DFT results

With DFT-HSE06, we obtain for a sheet of In2ICl (remark: doubtful: it includes the strain energy of another functional's geometry) an E_mix (reference: InI and InCl sheets of the same type) of 31.63 meV atom⁻¹.